| formula | symmetry | case | theory | result | experiment |
|---|---|---|---|---|---|
| Ti3Ag | Pm-3n | -1% biaxial strain in the (001) plane | r²SCAN | density ρ 6.321 g/cm3; average distance from each atom to its closest neighbor 2.613 Å; shortest Ti nearest-neighbour distance 2.520 Å; largest Ti–ligand distance in the first coordination shell 3.142 Å; lattice strain perpendicular to the (001) planes 0.714 % | - |
| RuP4 (ruthenium tetraphosphide) | C2221 | - | HSE | density ρ 4.891 g/cm3; average distance from each atom to its closest neighbor 2.201 Å; cell parameter a 5.109 Å; length of lattice vector b 10.56 Å; lattice parameter c 5.661 Å; Ru-site bond length averaged over the 6 nearest neighbours 2.349 Å | RuP4 (r (CdP4 type), P21/c): density 4.86 g/cm³ (298 K, X-ray density) |
| Be2SnPbP4 | I-4 | - | r²SCAN | density ρ 4.768 g/cm3; average distance from each atom to its closest neighbor 2.286 Å; cell parameter a 5.450 Å; lattice parameter c 10.97 Å; Pb-site bond length averaged over the 4 nearest neighbours 2.600 Å | - |
| Hf2ZnN | P63/mmc | - | r²SCAN | density ρ 11.66 g/cm3; average distance from each atom to its closest neighbor 2.399 Å; cell parameter a 3.221 Å; lattice parameter c 13.83 Å; Hf-site bond length averaged over the 3 nearest neighbours 2.233 Å | - |
| NaAg2TiF7 | Cm | - | GGA-PBEsol | density ρ 4.854 g/cm3; average distance from each atom to its closest neighbor 2.039 Å; cell parameter a 7.848 Å; length of lattice vector b 6.863 Å; lattice parameter c 5.329 Å; lattice parameter β (conventional cell) 90.20 deg | - |
| TaRh2B4 | Immm | - | r²SCAN | density ρ 10.78 g/cm3; average distance from each atom to its closest neighbor 2.021 Å; cell parameter a 3.130 Å; length of lattice vector b 3.276 Å; lattice parameter c 12.91 Å; Rh-site bond length averaged over the 7 nearest neighbours 2.269 Å | - |
| TiHfSb | I4/mmm | - | r²SCAN | density ρ 9.299 g/cm3; average distance from each atom to its closest neighbor 2.809 Å; cell parameter a 4.086 Å; lattice parameter c 14.90 Å; Hf-site bond length averaged over the 12 nearest neighbours 3.035 Å | - |
| Mg3TeS2 | Cmc21 | - | r²SCAN | density ρ 2.843 g/cm3; average distance from each atom to its closest neighbor 2.511 Å; cell parameter a 12.65 Å; length of lattice vector b 7.246 Å; lattice parameter c 6.743 Å; avg. distance from Te to its 4 NNs 2.786 Å | - |